First-principles data

When the (10-10) surface of PdNiCu2 (space group R-3m) (5.2 Å film) is calculated with HISS, the calculated bandgap energy is 0.00 eV.
We ran r2SCAN meta-GGA on a Ru2Ir3Co2(100) slab (space group C2/m) (4.3 Å film) and found that its surface energy γ is 2.49 J/m².
We ran DFT (PBEsol) on CdLaPd2 (space group R-3m) and found that its atomic volume is 21.3 Å³ per atom.
We ran r2SCAN meta-GGA on MgScZrIr (space group F-43m) and found that its unit cell dimension a is 6.700 Å, its theoretical density is 7.790 g cm⁻³, its average nearest-neighbor distance ⟨d_NN⟩ is 2.901 Å and its shortest interatomic distance is 2.901 Å.
We ran PBEsol+DMFT on CuBiO3 (space group Pnma) and found that its largest long-lived d-shell local moment in the paramagnetic state is 0.121 μB, its instantaneous d-shell moment (maximum over sites) is 0.808 μB and its ratio of the quasiparticle effective mass to the band mass is 1.143.
We ran DFT (PBEsol) on a MgRh2Bi4(10-11) slab (space group R-3m) (11.6 Å film) and found that its electron work function is 4.08 eV.
We ran optB88-vdW on CoPdSi4 (space group R-3m) and found that its calculated bandgap energy is 0.00 eV.
When a Ru dopant on a Co site in Ir3Co (space group Pmmm) (12.5% Ru) is calculated with r2SCAN meta-GGA, the DOS within ~0.4 eV of E_F is 0.964 states/eV per atom, the spin polarisation of the electronic states near the Fermi level is -7.45 %, the total magnetic moment per cell is 14.4 μB and the maximum site-projected spin moment is 1.911 μB.
We ran r2SCAN+SOC on the (11-20) surface of Y2AuCuSi2 (space group P-6m2) (4.2 Å film) and found that its electron affinity (EA) is 3.74 eV.
When a CaRhBi2(100) slab (space group P4/nmm) (9.0 Å film) is calculated with r2SCAN meta-GGA, the surface energy γ is 0.51 J/m².
We ran rev-vdW-DF2 on a neutral Ca vacancy in Ca2RhPt3 (space group R-3m) (24-atom cell, from the pure elements) (remark: doubtful: it includes the strain energy of another functional's geometry) and found that its defect formation energy is 3.02 eV.
When CuAuSn (space group F-43m) is calculated with DFT (PBEsol), the lowest optical phonon frequency at Γ (imaginary shown as negative) is 105.5 1/cm.
When a (101) film of WGe2 (about 12 Å thick) is calculated with DFT-LDA, the electron work function is 5.02 eV.
When a TiVO4(010) slab (space group P2_1/m) (11.0 Å film) is calculated with r2SCAN meta-GGA, the net spin moment is 0.17 μB/atom.
When a Na2PtSe2(100) slab (space group Cmc2_1) (7.4 Å film) is calculated with DFT (PBEsol), the valence band maximum below the vacuum level is 4.03 eV.
When neutral Hf on the Te site in Hf2NbTe2 (space group I4/mmm) (25-atom cell) is calculated with r2SCAN+D3(BJ), the avg. 1NN radial relaxation around the defect (+ outward, − inward) is 0.051 Å and the largest displacement magnitude among host-lattice atoms is 0.207 Å.